First-principles data

YNb2O3 (P-1)
functional: r2SCAN
magnetization M: 0.00 μ_B/atom

Cu5InSe4 (P21)
functional: r²SCAN+rVV10
magnetization M: 0.00 μ_B/atom

In2WO5(O2) (P21/c)
functional: r²SCAN+rVV10
magnetization M: 0.00 μ_B/atom

YFe3Co2 (P6/mmm)
functional: r²SCAN+rVV10
magnetization M: 1.80 μ_B/atom

Ti4CO2 (R3m)
functional: r²SCAN+rVV10
magnetization M: 0.00 μ_B/atom

Ni2CoTe2 (R-3m)
functional: r2SCAN
magnetization M: 0.00 μ_B/atom

AgSbSe (P21/c)
functional: r²SCAN+rVV10
magnetization M: 0.00 μ_B/atom

Be2Sc2CO3 (P21)
functional: r2SCAN
magnetization M: 0.00 μ_B/atom

MnFeO3 (Cc)
functional: r²SCAN+U
magnetization M: 0.00 μ_B/atom

Ag2ZnCoS3 (P1)
functional: r²SCAN+rVV10
remark: the magnetic order is undecided
magnetization M: 0.12 μ_B/atom

ScC3N5 (Imm2)
functional: r²SCAN+rVV10
magnetization M: 0.00 μ_B/atom

TaNF2 (P4/nmm)
functional: r²SCAN+rVV10
magnetization M: 0.00 μ_B/atom

Al2O3 (P2/m)
functional: r2SCAN
magnetization M: 0.00 μ_B/atom

La3ScGe3 (P21/c)
functional: r2SCAN
magnetization M: 0.00 μ_B/atom

Ba4CuInBi4 (Pm)
functional: r2SCAN
magnetization M: 0.00 μ_B/atom

LiCaNb3O6 (P-6c2)
functional: r2SCAN
magnetization M: 0.00 μ_B/atom

Ta6Co6Be (R-3m)
functional: r2SCAN
magnetization M: 0.00 μ_B/atom

Cu2Ge2MoTe5 (P-1)
functional: r²SCAN+rVV10
magnetization M: 0.00 μ_B/atom

Zn2CrS4 (C2/m)
functional: r²SCAN+rVV10
magnetization M: 0.00 μ_B/atom

Gd3Nb4O3 (C2/m)
functional: r2SCAN
magnetization M: 0.00 μ_B/atom

HfRuTaO7 (Immm)
functional: r²SCAN+rVV10
magnetization M: 0.10 μ_B/atom

Gd3TiO6 (R3)
functional: r²SCAN+U
magnetization M: 0.00 μ_B/atom

GaTaO2 (Cmcm)
functional: r2SCAN
magnetization M: 0.00 μ_B/atom

TiCu3P2 (P4/nmm)
functional: r²SCAN+rVV10
magnetization M: 0.00 μ_B/atom

LaBi3O6 (Ia-3)
functional: r²SCAN+rVV10
magnetization M: 0.00 μ_B/atom

BaCuGaP2 (Cmc21)
functional: HSE06
magnetization M: 0.00 μ_B/atom

Rb6Ti7Te14 (R3)
functional: r2SCAN
remark: the magnetic order is undecided
magnetization M: 0.22 μ_B/atom

NbWCo2 (P-3)
functional: r2SCAN
magnetization M: 0.76 μ_B/atom

CuCoSe2 (R3m)
functional: r²SCAN+rVV10
magnetization M: 0.00 μ_B/atom

Pt4Ge5 (P21/m)
functional: r2SCAN
magnetization M: 0.00 μ_B/atom

MnNb2N3 (P63/mmc)
functional: r2SCAN
magnetization M: 0.00 μ_B/atom

Sn7Ge3 (I4/mmm)
functional: r2SCAN
magnetization M: 0.00 μ_B/atom